Simulation summary

[GGA-PBEsol] AlCoPtNi (space group Pmmm): net magnetization = 0.43 μB per atom
[PBE+U] Cs2Mn2Pb2O7 (space group P-3m1): net magnetization = 0.46 μB per atom
[PBE+U] GdHfMn4 (space group P6_3/mmc): net magnetization = 0.59 μB per atom
[HSEsol] CaCl2-type VO2 (space group Pnnm): net magnetization = 0.33 μB per atom
[GGA-PBE] inverse Heusler Ti2CoSi, +1% biaxial strain in the (001) plane: net magnetization = 0.75 μB per atom
[LDA (VWN)] FeCo (space group R-3m): net magnetization = 1.56 μB per atom [experiment: FeCo (CsCl type (B2), Pm-3m): saturation moment per atom 2.35 μB (atomically ordered)]
[GGA-PBE] MnFeCo2 (space group P2/m), +3% uniaxial strain along [100]: net magnetization = 2.19 μB per atom
[GGA-PBEsol] Fe5Si3 (space group P63/mcm): net magnetization = 0.89 μB per atom [experiment: saturation moment per atom 0.606 μB (D8_8 (Mn5Si3 type), 0 K)]